DFT results

crystal & space group & case & theory & remark & ionization energy [eV] \\
\hline
θ-alumina(100) & C2/m, #12 & 17.2-Å-thick slab & DFT (PBEsol) & - & 6.86 \\
Cs2CaClI3 & Immm & (100) surface, 10.7 Å film & HSE06 hybrid DFT & - & 6.05 \\
Y3Sc2InN6 & Cmmm & (010) surface, 21.3 Å film & HSEsol & - & 3.99 \\
La$_2$WN$_4$(001) & Fddd, #70 & 6.6-Å-thick slab & r2SCAN meta-GGA & - & 5.03 \\
CaSn$_2$S$_3$(110) & I4/mmm, #139 & 5.7-Å-thick slab & r2SCAN+SOC & - & 4.44 \\
Ca2CdO3 & P-3m1 & (10-10) surface, 8.8 Å film & HSE06 hybrid DFT & - & 4.02 \\
Sc$_2$In$_3$N$_5$(11$\bar{2}$0) & R3m, #160 & 3.5-Å-thick slab & HSE06 hybrid DFT & - & 4.98 \\
Sr$_2$CdSb$_2$(110) & Cmc2$_1$, #36 & 9.1-Å-thick slab & MS0 & - & 3.16 \\
MgTl$_2$Cl$_4$(100) & C2/m, #12 & 11.6-Å-thick slab & DFT (PBEsol) & - & 6.28 \\
MnBiO$_4$(110) & I4$_1$/amd, #141 & 5.1-Å-thick slab & HISS & - & 7.49 \\
scheelite SrWO4 & I41/a & (101) surface, 14.8 Å film & r2SCAN meta-GGA & - & 6.04 \\
KLiS(100) & P4/nmm, #129 & 4.3-Å-thick slab & HISS & - & 3.93 \\
strontium nickelate(10$\bar{1}$0) & P6$_3$mc, #186 & 9.3-Å-thick slab & DFT (PBEsol) & - & 4.15 \\
SnGe$_3$(001) & Cmcm, #63 & H-capped slab of thickness 8.3 Å & optB88-vdW & - & 4.69 \\
SnGeSeTe(010) & R3m, #160 & 8.3-Å-thick slab & HSE06 hybrid DFT & - & 4.89 \\
iridium tetrafluoride(010) & Fdd2, #43 & 11.9-Å-thick slab & r2SCAN meta-GGA & - & 7.44 \\
ε-indium monoselenide & - & 2D sheet, 3-layer stack & SCAN & - & 5.72 \\
Mo4AlS8 & I-4m2 & (001) surface, 4.8 Å film & r2SCAN meta-GGA & - & 5.04 \\
Bi$_2$Sb$_2$Se$_3$Te$_3$ & - & neutral Sb antisite on the Te site (Sb$_\text{Te}$) (6-fold site) in a sheet, cell size N$_{atoms}$ = 20 & LAK & - & 5.22 \\
B$_2$NP(100) & P$\bar{4}$m2, #115 & 13.0-Å-thick slab & TPSS & - & 4.91 \\
Bi$_2$SSe$_2$ & - & neutral Se vacancy (V$_\text{Se}$) (3-fold site) in a sheet, cell size N$_{atoms}$ = 35 & r2SCAN meta-GGA & doubtful & 5.89 \\
RaPo(110) & Fm$\bar{3}$m, #225 & 12.9-Å-thick slab & HSE12 & - & 4.19 \\
Mg$_2$Ga$_2$S$_2$Se$_3$ & P$\bar{3}$m1, #164 & 2D sheet, 1 ML & DFT-LDA & - & 5.11 \\
HfZrS6 & - & sheet & HSE06 hybrid DFT & doubtful & 6.55 \\
Ta$_2$Se$_3$(110) & P2$_1$/m, #11 & 5.9-Å-thick slab & r2SCAN+SOC & - & 4.46 \\
InAlN$_2$(100) & Pna2$_1$, #33 & 8.6-Å-thick slab & HSE12s & - & 5.95 \\
TaMoReS$_6$ & - & neutral S vacancy (V$_\text{S}$) (next to 1 Re and 2 Ta) in a sheet, cell size N$_{atoms}$ = 27 & vdW-DF3-opt1 & - & 5.77 \\
SrCa$_5$S$_6$(010) & C2/m, #12 & 18.1-Å-thick slab & vdW-DF3-opt1 & - & 4.67 \\
thortveitite-type Ca2As2O7 & C2/m & (110) surface, 11.1 Å film & DFT (PBEsol) & doubtful: the cells may differ in a second way, such as a distortion that only some of them made, so their differences needn't come from the stated change & 6.64 \\
HgZn$_2$S$_3$(11$\bar{2}$0) & P3m1, #156 & 3.9-Å-thick slab & HISS & - & 6.93 \\
Pb3CdS4 & Imm2 & (100) surface, 6.1 Å film & HSE06 hybrid DFT & - & 5.19 \\
orthorhombic TlO$_4$Cl(001) & - & 11.2-Å-thick slab & HSE06 hybrid DFT & - & 8.44 \\